Computed values

At the PBEsol level, monoclinic ordered Cs2SiAs1.5P0.5 (Cm, monoclinic) shows a mean P–neighbor distance (2 nearest neighbors) of 2.281 Å and a mean As–neighbor distance (2 nearest neighbors) of 2.397 Å.